Calculated properties

With LAK on r2SCAN geometries, we obtain for ZnO (P63mc) with Ce on 2.78% of the Zn sites (1.2×10²¹ cm⁻³) (periodic array of neutral dopants, at the undoped r2SCAN lattice, site symmetry m, no spin-orbit coupling) (remark: not checked against measurements; another form is close in energy, and other methods may prefer it) a mean energy of the second-lowest majority-spin Ce f level in the conduction band (above the valence band edge) of 4.08 eV, a bottom of the second-lowest majority-spin Ce f level in the conduction band (above the valence band edge) of 3.47 eV, a top of the second-lowest majority-spin Ce f level in the conduction band (above the valence band edge) of 4.66 eV, a filling of the second-lowest majority-spin Ce f level in the conduction band of 0.0 % and a share on Ce of the second-lowest majority-spin Ce f level in the conduction band of 80 %.